ScInN2 (space group P3m1) was studied in DFT (r2SCAN), where its average electron effective mass equals 0.22 m₀.

Within rVV10, C14H12Br4 (space group P-1) (at 1 GPa) is found to have an average electron effective mass of 0.88 m₀.

Within DFT (r2SCAN), Al5Ga3P6Sb2 (space group Cm) is found to have an average electron effective mass of 0.21 m₀.

In the lab, unstrained Kr (solid, Fm-3m) shows an electron mass of 0.5 m_e (from Wannier series of methyl iodide impurity, impurity absorption spectra). Within DFT-LDA, Kr (space group Fm-3m) (+3% biaxial strain in the (111) plane, other dimensions held) is found to have an average electron effective mass of 0.53 m₀.